DFT results

Calculations on a La substitutional on Sr in SrAg2Si2 in I4/mmm (1 in every 5 substituted) with r2SCAN meta-GGA yield an electronic DOS in a window of about ±0.4 eV centered on the Fermi energy of 0.292 states/eV per atom. With DFT (PBEsol), we obtain for a K substitutional on Na in NaBi2 in Fd-3m (with 6.25% potassium) (remark: doubtful) an electronic DOS in a window of about ±0.4 eV centered on the Fermi energy of 0.312 states/eV per atom. Calculations on a neutral missing Rh atom in Y3Rh2AuZn3 in P31m (simulation box of 27 atoms) with r2SCAN meta-GGA yield an electronic DOS in a window of about ±0.4 eV centered on the Fermi energy of 0.590 states/eV per atom. With r2SCAN meta-GGA, we obtain for V16CdIr15 in I4/mmm an electronic DOS in a window of about ±0.4 eV centered on the Fermi energy of 0.883 states/eV per atom. Calculations on a neutral missing Zr atom in Mg3Zr in P6_3/mmc (simulation box of 24 atoms) with rSCAN yield an electronic DOS in a window of about ±0.4 eV centered on the Fermi energy of 0.676 states/eV per atom. Calculations on a Pt substitutional on Cu in Sc4ZrCu in P4/mmm (1 in every 4 substituted) with r2SCAN meta-GGA yield an electronic DOS in a window of about ±0.4 eV centered on the Fermi energy of 1.214 states/eV per atom. Calculations on a neutral Fe-on-Mn antisite (site 2 of 2) in Mn3FeNi12 in Cmmm (simulation box of 32 atoms) with r2SCAN+rVV10 yield an electronic DOS in a window of about ±0.4 eV centered on the Fermi energy of 0.504 states/eV per atom, an electron spin polarization in an energy window around E_F of -36.81 %, a net spin magnetization integrated over the cell of 44.16 μ_B and a maximum local spin moment of 3.659 μ_B. Calculations on an Au substitutional on Mg in CaMgAg4 in F-43m (1 in every 4 substituted) with HSE06 hybrid DFT yield an electronic DOS in a window of about ±0.4 eV centered on the Fermi energy of 0.362 states/eV per atom. With DFT (PBEsol), we obtain for Sc5GeS5 in C2/m an electronic DOS in a window of about ±0.4 eV centered on the Fermi energy of 0.213 states/eV per atom, a Voigt–Reuss–Hill shear modulus of 57.37 GPa, a Hill Young's modulus E_H of 140.2 GPa, a Hill-averaged Poisson ratio of 0.222, a longitudinal acoustic velocity (polycrystalline average) of 6.661 km s⁻¹ and a polycrystalline transverse sound velocity of 3.981 km s⁻¹. With DFT (PBEsol), we obtain for Cd substituting for In (11-fold site) in CaPtIn5 in P4/mmm (1 in 20) an electronic DOS in a window of about ±0.4 eV centered on the Fermi energy of 0.330 states/eV per atom. Calculations on a neutral missing Fe atom (next to 6 Fe and 2 Rh) in Fe7Rh in Im-3m (simulation box of 32 atoms) with r2SCAN meta-GGA yield an electronic DOS in a window of about ±0.4 eV centered on the Fermi energy of 0.616 states/eV per atom, an electron spin polarization in an energy window around E_F of -57.18 %, a net spin magnetization integrated over the cell of 78.48 μ_B and a maximum local spin moment of 3.045 μ_B. Calculations on Ta substituting for Ti (12-fold site) in Ti6Ga2C in P4/mmm (1 in 24) with HSE06 hybrid DFT yield an electronic DOS in a window of about ±0.4 eV centered on the Fermi energy of 0.659 states/eV per atom. Calculations on a Li substitutional on Mg in Mg2Cu3Ge in P6_3/mmc (1 in every 12 substituted) with DFT (PBEsol) yield an electronic DOS in a window of about ±0.4 eV centered on the Fermi energy of 0.215 states/eV per atom. Calculations on LaMn2BSi2 in P4/mmm with r2SCAN meta-GGA (remark: doubtful: the cells may be in different spin or electronic states, so their differences needn't come from the stated change) yield an electronic DOS in a window of about ±0.4 eV centered on the Fermi energy of 0.417 states/eV per atom, an electron spin polarization in an energy window around E_F of 7.21 % and a maximum local spin moment of 1.091 μ_B. Calculations on a neutral missing Hf atom in HfZr2Pd in P4/mmm (simulation box of 32 atoms) with vdW-DF-cx yield an electronic DOS in a window of about ±0.4 eV centered on the Fermi energy of 1.001 states/eV per atom. Calculations on the neutral Te self-interstitial in Y8Ge5Te in I-4 (simulation box of 28 atoms) with rev-vdW-DF2 yield an electronic DOS in a window of about ±0.4 eV centered on the Fermi energy of 0.627 states/eV per atom. Calculations on a neutral missing Ru atom in V3RuRh4 in Amm2 (simulation box of 32 atoms) with r2SCAN+rVV10 yield an electronic DOS in a window of about ±0.4 eV centered on the Fermi energy of 0.857 states/eV per atom, an electron spin polarization in an energy window around E_F of 9.47 %, a net spin magnetization integrated over the cell of 8.995 μ_B and a maximum local spin moment of 1.094 μ_B. Calculations on a Li substitutional on Mg in MgRu2Ge2 in I4/mmm (1 in every 5 substituted) with HSEsol yield an electronic DOS in a window of about ±0.4 eV centered on the Fermi energy of 0.309 states/eV per atom. Calculations on RuNi6Zn in P4/mmm with HSE06 hybrid DFT yield an electronic DOS in a window of about ±0.4 eV centered on the Fermi energy of 0.691 states/eV per atom. With r2SCAN meta-GGA, we obtain for a Co substitutional on Bi in Bi2O2Te in I4/mmm (1 in every 10 substituted) an electronic DOS in a window of about ±0.4 eV centered on the Fermi energy of 0.158 states/eV per atom, an electron spin polarization in an energy window around E_F of -1.80 %, a net spin magnetization integrated over the cell of 3.004 μ_B and a maximum local spin moment of 2.563 μ_B. With r2SCAN+D3(BJ)-ATM, we obtain for a neutral Te-on-S antisite (site 6 of 7) in ordered TiMoS3.5Te0.5 in P3m1 (simulation box of 36 atoms) an electronic DOS in a window of about ±0.4 eV centered on the Fermi energy of 0.302 states/eV per atom, an electron spin polarization in an energy window around E_F of 24.65 % and a maximum local spin moment of 0.553 μ_B. Calculations on a neutral Ga-on-Co antisite in Zr4CoGa in P4/mcc (24-atom cell) with r2SCAN+rVV10 yield an electronic DOS in a window of about ±0.4 eV centered on the Fermi energy of 1.137 states/eV per atom. Calculations on a neutral missing Cu atom (next to 10 Cu and 2 Rh) in RhCu5 in R32 (simulation box of 24 atoms) with r2SCAN meta-GGA yield an electronic DOS in a window of about ±0.4 eV centered on the Fermi energy of 0.511 states/eV per atom. With HSE06 hybrid DFT, we obtain for a Hf substitutional on Ca in CaPtAl in P4/nmm (1 in every 8 substituted) an electronic DOS in a window of about ±0.4 eV centered on the Fermi energy of 0.396 states/eV per atom. With DFT (PBEsol), we obtain for a neutral La vacancy (6-fold site) in La5GaAl2 in I4/mcm (32-atom cell) an electronic DOS in a window of about ±0.4 eV centered on the Fermi energy of 1.057 states/eV per atom. With DFT (PBEsol), we obtain for the neutral Cu self-interstitial in Y3NiCu2Al3 in P31m (simulation box of 27 atoms) an electronic DOS in a window of about ±0.4 eV centered on the Fermi energy of 0.635 states/eV per atom. With r2SCAN meta-GGA, we obtain for a Ca substitutional on Sr in Ba3Sr2Sb3 in P6_3/mcm (1 in every 12 substituted) an electronic DOS in a window of about ±0.4 eV centered on the Fermi energy of 0.378 states/eV per atom. With HSE06 hybrid DFT, we obtain for Ba2AuIn3Al4 in P-4m2 an electronic DOS in a window of about ±0.4 eV centered on the Fermi energy of 0.286 states/eV per atom. With SG4, we obtain for ZrPtGa in P-62c an electronic DOS in a window of about ±0.4 eV centered on the Fermi energy of 0.405 states/eV per atom. With r2SCAN meta-GGA, we obtain for a neutral missing Ca atom in CaPtP in P-3m1 (simulation box of 54 atoms) an electronic DOS in a window of about ±0.4 eV centered on the Fermi energy of 0.459 states/eV per atom. Calculations on a neutral missing Rh atom in TbRh3B in Pm-3m (simulation box of 35 atoms) with DFT (PBEsol) yield an electronic DOS in a window of about ±0.4 eV centered on the Fermi energy of 1.776 states/eV per atom, an electron spin polarization in an energy window around E_F of -77.31 %, a net spin magnetization integrated over the cell of 45.08 μ_B and a maximum local spin moment of 6.042 μ_B. With r2SCAN+D3(BJ)-ATM, we obtain for the neutral O self-interstitial in Ba8IrO2 in P-1 (simulation box of 33 atoms) (remark: doubtful: the average over energy may be far from the value at the Fermi level itself, and can even change the other way) an electronic DOS in a window of about ±0.4 eV centered on the Fermi energy of 0.790 states/eV per atom.